When the reaction GeH4(g) → GeH3* + H* (dissociative adsorption) at the two atoms of one dimer (bare Ge and bare Ge) on clean Ge(001)-2×1 at an in-plane strain of +1.5% (slab model with a 2.64 nm² lateral cell) is calculated with transition-state theory on rev-vdW-DF2//r²SCAN+rVV10 (remark: r2SCAN+rVV10 missed its lab check on barriers), the log10 of the rate of crossing the barrier in s⁻¹ (from the gas at 1 Torr, per free site, 300 °C) is -0.1, the log10 of the rate of crossing the barrier in s⁻¹ (from the gas at 1 Torr, per free site, 400 °C) is 0.4, the log10 of the rate of crossing the barrier in s⁻¹ (from the gas at 1 Torr, per free site, 500 °C) is 0.7, the log10 of the rate constant of crossing the barrier in s⁻¹ (from the adsorbed state, 300 °C) is 7.0, the log10 of the rate constant of crossing the barrier in s⁻¹ (from the adsorbed state, 400 °C) is 7.8 and the log10 of the rate constant of crossing the barrier in s⁻¹ (from the adsorbed state, 500 °C) is 8.4.